* bare Mo(110), surface Mo atom (bonded to H and 10 Mo; level with the adsorbate-free surface's top heavy atom; one of 2 alike) beside reacted SiH3(NiPr2) (split into C6H16NSi (on Mo) and H (on Mo)), coverage 0.89 per nm²: RPBE ΔSCF on r²SCAN+rVV10 geometries (remark: its lab check passed, but had no case like this; other products may be lower) Mo 3d5/2 core-level binding energy (CLBE, Fermi-level reference, aligned to one measured peak) 227.70 eV, Mo 3d5/2 core-level shift with respect to the substrate line -0.20 eV